DFT results

In the lab, BN (hexagonal, P63/mmc) shows a band gap of 6.4 eV (approximate). Within HSE12, w-BN is found to have a calculated band gap of 6.9 eV.